Sr₂BiSbO₆ (space group R-3, #148), at 2 GPa
functional: PBEsol
static permittivity: 29.0

stannite Cu₂CdSiTe₄ (space group I-42m, #121), +0.5% biaxial strain in the (001) plane
functional: HSE06
volume: 28.4 Å³ per atom

1T-Gd₂CCl₂
functional: rVV10
net moment: 2.80 μB per atom

CaMnSn (space group P4/nmm, #129)
functional: PBEsol+SOC
net moment: 0.00 μB per atom

RbAsCl3F (space group P1), -4.5% biaxial strain in the (001) plane, other dimensions held
functional: PBEsol
lowest optical phonon at the zone centre (negative if imaginary): 58.55 cm⁻¹
mean electronic relative permittivity: 2.991
long-wavelength refractive index (mean over directions): 1.729

Y2In2GaN5 (space group R-3m), -0.75% biaxial strain in the (10-10) plane
functional: r2SCAN
lowest optical phonon at the zone centre (negative if imaginary): 43.30 cm⁻¹

Ta2V2WMn (space group P4mm)
functional: PET-OMat-S (machine-learned potential)
volume: 15.0 Å³ per atom

Ta₂B (space group R3m, #160)
functional: r2SCAN
resistivity times mean free path, ρλ (along c): 58.52 10⁻¹⁶ Ω m²